First-principles data

Compound & Symmetry & Case & Method & Remark & Result \\
\hline
antiferrodistortive strontium titanate & - & Mn$_\text{Ti}$, -1 charge state, S = 2, near-C1 symmetry & hybrid DFT (HSE06) & some of the distortion may be the host's own & total net spin on manganese atoms 3.69 electrons; total net spin on oxygen atoms 0.22 electrons; total net spin on strontium atoms 0.00 electrons; total net spin on titanium atoms 0.09 electrons \\
Si2N2O & Cmc21 & Mn on Si's site, charge 0, spin 3/2, about C1 symmetry & DD-PBE0 on HSE06 geometries & - & total net spin on manganese atoms 2.91 electrons; total net spin on nitrogen atoms -0.06 electrons; total net spin on oxygen atoms 0.09 electrons; total net spin on silicon atoms 0.06 electrons \\
rutile (titanium dioxide) & - & Mn$_\text{Ti}$, charge state -1, spin S = 2, roughly D2h local symmetry & hybrid DFT (HSE06) & - & total net spin on manganese atoms 3.74 electrons; total net spin on oxygen atoms 0.09 electrons; total net spin on titanium atoms 0.17 electrons \\